DFT results

Si–N bond cleavage by H<sub>3</sub>PO<sub>4</sub> together with H<sub>3</sub>O⁺ in the silicon nitride cluster model Si(NHSiH<sub>3</sub>)<sub>2</sub>(NH<sub>2</sub>)-NHSiH<sub>3</sub> in aqueous solution, 3 further explicit waters, etchant at 1 mol/L, its parts already together, associative path; r²SCAN-D4/SMD//B3LYP-D4 (remark: this method missed its lab check; the change with temperature is unreliable; ωB97M-V's Si-N barriers are far below those from measured etch rates); log10 of the Eyring rate per bond in s⁻¹ (80 °C, 1 mol/L of preassociated etchant): 6.5; log10 of the Eyring rate per bond in s⁻¹ (160 °C, 1 mol/L of preassociated etchant): 7.2
tetragonal (P42/nmc) HfO2 with Gd on 6.25% of the cation sites and compensating vacancies on 1.56% of the O sites, clamped to the polar phase's (001) plane at -1% biaxial strain, in its own lowest orientation, one quasi-random Hf30Gd2O63 cell; r²SCAN+rVV10 (remark: not checked against measurements; the tetragonal cell is distorted, and is tetragonal only on average); middle edge of the pseudocubic cell: 5.114 Å
the reaction SiF3I* → SiF3* + I* on Si-terminated HfSi(210) (axes b < c < a); harmonic transition-state theory on r²SCAN+rVV10//rev-vdW-DF2 (remark: the same calculation in rev-vdW-DF2 missed its lab check on barriers); log10 of the forward rate constant in s⁻¹ (200 °C): 10.6; log10 of the forward rate constant in s⁻¹ (300 °C): 10.9; log10 of the forward rate constant in s⁻¹ (400 °C): 11.1; log10 of the backward rate constant in s⁻¹ (300 °C, per site at unit coverages): -1.4; log10 of the reaction probability per collision from the gas (300 °C): -0.1
α-Al2O3 (space group R-3c), Ca on Al's site next to F on O's site, charge +1, spin 1/2, about C1 symmetry, nucleus: Al with 6 O at 1.80 to 2.03 Å, 2.0 Å from the atom with the most spin; DD-PBE0 on HSE06 geometries; quadrupole coupling eQVzz/h of ²⁷Al: 5.10 MHz; net spin on the atom (in its Voronoi cell): -0.008 electrons
C<sub>2</sub>H<sub>4</sub> on hydroxylated monoclinic HfO<sub>2</sub>(001) with 7.6 bridging OH per nm², coverage 0.95 per nm², intact; r²SCAN+rVV10; net Bader charge on the adsorbate: 0.03 e; vacuum level shift on adsorption: -0.11 eV
a-GaZnO (Ga:Zn = 5:1), Zn atom (bonded to 4 O; 3.07 Å from the defect) at interstitial H (charge -1; as H on metal; nearest metals Ga at 1.6 Å, Zn at 2.0 Å, Ga at 3.1 Å, Zn at 3.1 Å and Zn at 3.2 Å); r2SCAN meta-GGA (remark: such values missed their lab check; a learned potential made the glass; usually not the lowest form at this charge; includes a lasting rearrangement of the glass); quadrupole coupling C_Q of ⁶⁷Zn: 24.0 MHz; field-gradient asymmetry η: 0.51
the aqueous cleavage of the Si-N bond of SiF3-NHCH3 (a cluster model of SiCN) by H3PO4, 3 further explicit waters, etchant at 1 mol/L, associative path; LC-ωPBE-D3(BJ)/SMD//B3LYP-D4 (remark: this method missed its lab check; in ωB97M-V/SMD it lies below a neighboring minimum, so is no barrier from that side); Gibbs energy of the fourth transition state relative to the separated reactants (H transfer, 25 °C): -69.9 kJ/mol
clean (0001) surface of ruthenium, band of the antisymmetric Mo-O stretch of O bonded to Mo and Ru (one mode per cell) at the reacting site before the step MoO2Cl* → MoO2* + Cl* (earlier: MoO2Cl2 dissociates at its bond to Cl), 1.0 nm² cell; rev-vdW-DF2 (remark: such values missed their lab check in r2SCAN+rVV10); harmonic wavenumber: 736 cm-1
anatase TiO<sub>2</sub>(001) surface hydroxylated with 4.7 singly coordinated (terminal) OH per nm², reaction OH* + MeSO3H → O3SMe* + H2O (surface group's replacement), 1.28 nm² cell; rev-vdW-DF2//r²SCAN+rVV10 (remark: not checked against measurements); adsorption energy before reaction (negative if bound): -0.94 eV; reaction energy (from the separated reactants to the separated products): -0.38 eV; reaction energy (from the separated reactants to the adsorbed products, before desorption): -1.04 eV; desorption energy of the gaseous product: 0.66 eV
amorphous In-Ga-Zn-O (In:Ga:Zn = 3:2:1), Ga atom (bonded to 5 O; 3.32 Å from the defect) at an O vacancy (charge +2; the missing O was bonded to 1 In, 1 Ga and 1 Zn; nearest metals Ga at 2.1 Å, Zn at 2.1 Å, In at 2.2 Å, Ga at 3.1 Å and Ga at 3.3 Å); HSE06 on r²SCAN geometries (remark: such values missed their lab check; a learned potential made the glass); quadrupole coupling C_Q of ⁷¹Ga: -23.8 MHz
the intermediate in the aqueous cleavage of the Hf-N bond of HfF3-NH2 (a cluster model of the oxidised surface of a nitride of Hf) by H3PO4, 3 further explicit waters, etchant at 1 mol/L, a path on which the metal first binds the new group; at this point: with the bond whole and a new group other than water on the metal; B3LYP-D4/C-PCM; Hf-N distance (bond to the leaving group): 2.357 Å
A-La<sub>2</sub>O<sub>3</sub>, Y on the La site paired with interstitial O, charge -2, at a 4-fold site of O, C1 symmetry; PBEsol at r²SCAN's lattice (remark: the structure may be metastable in r2SCAN); bond length O-Y (at the defect): 2.201 Å
aqueous cleavage of the Si-O bond of Si-OH at a corner of the cage Si4O6, whose other corners bear H (a cluster model of SiO2) by water (helped by H3PO4), 3 further explicit waters, etchant at 1 mol/L, associative path; ωB97M-V/SMD//B3LYP-D4 (remark: this method missed its lab check); electronic energy of the product complex relative to the separated reactants: -41.5 kJ/mol
α-cristobalite SiO2(101) with 4.9 single silanols per nm², reaction O-AlMeCl* + N2H4 → O-AlCl(NHNH2)* + CH4 (co-reactant's ligand exchange; following O-H* + AlMe2Cl → O-AlMeCl* + CH4; the grafted Al is bonded to one O and one OH of the surface), 1.63 nm² cell; r²SCAN+rVV10 (remark: includes a rearrangement of the surface); zero-point correction to the adsorption energy before reaction: 0.08 eV
amorphous In2O3, 17 O atoms (those within 4 Å of the defect) at an O vacancy holding two H (charge 0; as two H on metals; the missing O was bonded to 3 In; nearest metals In at 2.2 Å, In at 2.3 Å, In at 2.4 Å, In at 3.2 Å and In at 3.2 Å); r2SCAN meta-GGA (remark: not checked against measurements; a learned potential made the glass); mean initial-state O 1s binding-energy shift (relative to the same atoms without the defect): 0.00 eV
amorphous InGaZnO<sub>4</sub> quenched at 3 K/ps, O atom (bonded to 1 In and 3 Zn at 1.85 to 2.13 Å), defect-free, quenched sample 6; r²SCAN with semicore states (remark: such values missed their lab check; a learned potential made the glass; the sign means little, as η is near 1); quadrupole coupling C_Q of ¹⁷O: 2.64 MHz
acac release from adsorbed SiCl<sub>2</sub>OC(CH<sub>3</sub>)(CHC(CH<sub>3</sub>)(O)) to give adsorbed acac and adsorbed SiCl<sub>2</sub> on Sc/Si-terminated ScSi(010) (axes c < a < b), acac: acetylacetonate; RPBE//rev-vdW-DF2 (remark: not checked against measurements); reaction energy (each species adsorbed separately): -0.66 eV
antipolar orthorhombic (Pbca) ZrO2 with Mg on 6.25% of the cation sites and compensating vacancies on 3.12% of the O sites, clamped to the polar phase's (001) plane at 0% biaxial strain, in its own lowest orientation, one quasi-random Zr30Mg2O62 cell; r2SCAN meta-GGA (remark: not checked against measurements); shortest edge of the pseudocubic cell: 5.077 Å; middle edge of the pseudocubic cell: 5.102 Å; longest edge of the pseudocubic cell: 5.257 Å
2H-AlN, C on the N site paired with Hf on the Al site, charge +1, spin 1/2, about C3v symmetry, nucleus: N with 4 Al at 1.89 to 1.90 Å, 2.94 Å from the atom with the most spin, mean of 3 alike; HSE06 hybrid DFT; isotropic ¹⁴N hyperfine coupling a: 5.12 MHz; axial ¹⁴N hyperfine coupling b (A∥ = a + 2b): 3.02 MHz; quadrupole coupling eQVzz/h of ¹⁴N: 0.20 MHz; field-gradient asymmetry η: 0.82; net spin on the atom (in its Voronoi cell): 0.054 electrons; net s spin on the atom (in its PAW sphere): 0.003 electrons
ZrHfO<sub>4</sub> (space group Pc), C on the O site paired with Y on the Hf site, an ordered alloy, in its lowest form at each charge; r2SCAN meta-GGA (remark: not checked against measurements); lowest principal value of the elastic dipole (positive if it expands the crystal) (charge +1, Fermi level at the valence band top): 8.4 eV; middle principal value of the elastic dipole (positive if it expands the crystal) (charge +1, Fermi level at the valence band top): 16.0 eV; highest principal value of the elastic dipole (positive if it expands the crystal) (charge +1, Fermi level at the valence band top): 22.9 eV
CuAu-I ordered InGaAs2 (space group P-4m2), S on As's site next to interstitial H, In and Ga in alternate (001) planes (the real alloy is mostly random), charge 0, Cs symmetry, local vibrational mode: the highest of 5, mainly a stretch of Ga-H; r2SCAN meta-GGA; harmonic wavenumber: 1700 cm-1; harmonic wavenumber (64-site cell, one k-point): 1700 cm-1; harmonic wavenumber (D in place of the defect's H): 1209 cm-1
hydroxylated bixbyite-type Y<sub>2</sub>O<sub>3</sub>(111) (3.1 bridging OH nm⁻²), band of the symmetric C-H stretch of CH3 bonded to Si (3 modes per cell) at the reacting site after the step O-H* + SiMe3(NMe2) → O-SiMe3* + HNMe2, 1.9 nm² cell; r²SCAN+rVV10 (remark: not checked against measurements; the product may have lower forms); infrared intensity (per cell, field normal to the surface): 4.1 km/mol
a-InZnO (In:Zn = 5:1), O atom (bonded to 4 In; 3.23 Å from the defect) at an O vacancy (charge 0; the missing O was bonded to 3 In; nearest metals In at 1.8 Å, In at 1.9 Å, In at 2.4 Å, Zn at 3.0 Å and In at 3.8 Å); r2SCAN meta-GGA (remark: such values missed their lab check; a learned potential made the glass); quadrupole coupling C_Q of ¹⁷O: 1.42 MHz; field-gradient asymmetry η: 0.48
SiH<sub>2</sub>I<sub>2</sub> adsorbed on silicon-terminated RhSi(011) with the MnP structure (lattice axes b < a < c) and a precoverage of 15.2 F per nm², 1.58 nm² cell; rev-vdW-DF2 (remark: the surface itself rearranges; the layer rearranges into a lower form than its reference; an adsorbed state may be short-lived; the layer has a lower arrangement that the search missed; may include a further rebuilding of the surface; the layer is metastable); net Bader charge on the adsorbate: 0.16 e; work function change on adsorption: -0.32 eV; highest harmonic wavenumber of the adsorbate: 2203 cm-1